HSE predicts that tetragonal C1 Cr1 N1 Zr1 in P4/mmm, tetragonal has a computed bandgap energy of 0.00 eV.

Experiment gives SiC (P63mc) a band gap of 3.2 eV (4H, 298 K). GGA-PBEsol gives 4H-SiC (started as P63mc) a computed bandgap energy of 2.12 eV.